With DFT-r2SCAN, we obtain for CaYSn2 (space group Pmc21) (remark: metallic, and in good metals electrons carry most of the heat) a bulk over shear modulus of 1.63, a longitudinal sound speed of 4.35 km/s, a transverse sound speed of 2.53 km/s, a mean sound speed of 2.80 km/s, a Debye temperature of 273 K and a minimum lattice thermal conductivity of 0.56 W/(m K).

Calculations on Co$_{4}$PdSe$_{8}$ (space group F$\bar{4}$3m, #216) with DFT-r2SCAN (remark: metallic, and in good metals electrons carry most of the heat) yield a bulk over shear modulus of 3.26, a longitudinal sound speed of 4.02 km/s, a transverse sound speed of 1.88 km/s, a mean sound speed of 2.11 km/s, a Debye temperature of 235 K and a minimum lattice thermal conductivity of 0.61 W/(m K).

Calculations on ZnV$_{3}$O$_{7}$ (space group P$\bar{1}$, #2) with r2SCAN+U yield a bulk over shear modulus of 2.35, a longitudinal sound speed of 5.58 km/s, a transverse sound speed of 2.90 km/s, a mean sound speed of 3.25 km/s, a Debye temperature of 431 K and a minimum lattice thermal conductivity of 1.3 W/(m K).

With DFT-r2SCAN, we obtain for Ti8Al3 (space group C2/m) (remark: metallic, and in good metals electrons carry most of the heat) a bulk over shear modulus of 1.73, a longitudinal sound speed of 6.85 km/s, a transverse sound speed of 3.91 km/s, a mean sound speed of 4.35 km/s, a Debye temperature of 506 K and a minimum lattice thermal conductivity of 1.2 W/(m K).